Computed values

Formula; Space group; System; Functional; Remark; Result
the gas-phase silylation Ir(C2H4)2Cp + SiH4 → Ir(C2H4)2(SiH3) + CpH; -; -; ωB97M-V//ωB97X-D3(BJ); not checked against measurements; transition-state enthalpy at 298 K (relative to the separated reactants, singlet path, step 1 of 2) 105.3 kJ/mol
a vacancy of O at the 180° domain wall on (11-20) in wurtzite ZnO; -; the armchair inversion boundary, charge +2, one defect per 116 Å² of wall, wall moving held flat; LDA on r²SCAN+rVV10 geometries; "not checked against measurements; uncorrected for its images' field, which can attract the wall"; "barrier for the wall to step through the defect (easier direction) 0.729 eV; barrier for the wall to step through the defect (harder direction) 0.729 eV; highest overall climb for the wall to pass the defect (easier direction) 1.235 eV; highest overall climb for the wall to pass the defect (harder direction) 1.235 eV"
fluorinated silicate glass (SiOF) containing 7 at.% F (Si36F8O68 cell); -; one Kr atom; transition-state theory on PBE0-D3(BJ) on r²SCAN+rVV10 geometries; "not checked against measurements; the glass is a bond-switching model; uncertain by an order of magnitude or more; a real film may be far more permeable"; "log10 of the permeability in mol/(m s Pa) (dilute gas, 200 °C, median over 5 cells) -25.3; log10 of the permeability in mol/(m s Pa) (dilute gas, 400 °C, median over 5 cells) -22.0; log10 of the permeability in mol/(m s Pa) (dilute gas, 900 °C, median over 5 cells) -18.6"
clean TiN(100) surface; -; "reaction RuO4 → RuO3* + O* at a full inhibitor layer of pivalic acid (bound by tBuCOOH → C5H9O2* + ½ H2; 3.9 per nm²), 1.78 nm² surface unit cell, gas-phase pressure of 10 Pa"; transition-state theory on rev-vdW-DF2//r²SCAN+rVV10; "not checked against measurements; each molecule is taken to wait as the bound ion; from a constrained structure, not a true saddle; the reference layer relaxed to a lower form; the top may be a constrained point on the way into the layer; with estimated vibrations"; "log10 of the reverse rate constant in s⁻¹ (250 °C) -16.8; log10 of the reaction probability per collision (250 °C) -11.6"
a-In-Ga-Zn-O (In:Ga:Zn = 2:2:1) containing an H_i defect; -; sample #6 (168 atoms), Fermi level at the CBM, relative to ½H2; DD-PBE0; "a learned potential made the glass; not checked against measurements"; "formation energy at the most stable site (charge +1) -0.71 eV; formation energy at the most stable site (charge -1, counting only the hydride at -1) 0.07 eV"
clean Cu(111) surface; -; "RuO4 adsorbed on a full inhibitor layer of pyridine (bound by pyridine → C5H4N* + ½ H2; 4.7 per nm²), 1.48 nm² of surface per supercell"; optB88-vdW//r²SCAN+rVV10; "not checked against measurements; the inhibitors move aside, over an unknown barrier"; molecular adsorption energy (negative if bound) -1.85 eV
the aqueous cleavage of the Si-O bond of Si(CH(CH3)2)(OH)2-OSiH3 (a cluster model of a low-k film or a silane's monolayer) by F⁻; -; 3 further explicit waters, etchant at 1 mol/L, associative path; ωB97M-V/C-PCM//B3LYP-D4; this method missed its lab check; "Gibbs energy barrier at 25 °C (largest rise from the reactants or any minimum reached first) 67.6 kJ/mol; log10 of the Eyring rate per bond in s⁻¹ (25 °C, 1 mol/L of etchant) 0.9"
Ni4Sn2Sr; I4/mcm; at the r2SCAN equilibrium geometry; r²SCAN with spin–orbit coupling; -; mean Fermi velocity 3.42 ×10⁵ m/s
InP(100)-(2×2), ending in P dimers with one H each; -; etch step *PH + HBr(g) → Br (on 2 In) + *PH-H (HBr splitting its H-Br bond), periodic surface cell, 1.39 nm² in area; HSE06-D3(BJ)//r²SCAN+rVV10; not checked against measurements; "adsorption energy before reaction (negative if bound) -0.53 eV; reaction energy (from the separated reactants to the product) -1.22 eV"
amorphous InGaZnO4 of low density (5.24 g/cm³); -; "Zn atom (bonded to 4 O; to 5 O without the defect; 2.33 Å from the defect) at an O vacancy holding one H (charge -1; as H on metal; the missing O was bonded to 2 In and 2 Zn; nearest metals Zn at 2.1 Å, In at 2.2 Å, In at 2.3 Å, Zn at 2.3 Å and Ga at 3.4 Å)"; r2SCAN meta-GGA; "such values missed their lab check; a learned potential made the glass; it may ionize in a larger cell; metals trap two of the electrons, and in HSE06 such forms are almost never as stable as charge +1"; "quadrupole coupling C_Q of ⁶⁷Zn -28.3 MHz; field-gradient asymmetry η 0.80"
bixbyite indium(III) oxide; Ia-3; zinc replacing indium (Zn_In), -1 charge state, on the 6-fold coordinated In site (In–O = 2.18 Å); r2SCAN meta-GGA; such values missed their lab check; initial-state O 1s binding-energy shift from the perfect crystal (mean over 6 atoms 2.2 Å from the defect's centre) -0.66 eV
Y2Ni2In; P4/mbm; r2SCAN structure; r²SCAN + Boltzmann transport with a constant mean free path; not checked against measurements; "transverse orbital magnetoresistance Δρ/ρ (averaged over three axes, with field times mean free path at 100 T nm) 3.0 %; transverse orbital magnetoresistance Δρ/ρ (averaged over three axes, with field times mean free path at 1000 T nm) 64 %; longitudinal orbital magnetoresistance Δρ/ρ (averaged over three axes, with field times mean free path at 100 T nm) 1.1 %; longitudinal orbital magnetoresistance Δρ/ρ (averaged over three axes, with field times mean free path at 1000 T nm) 14 %"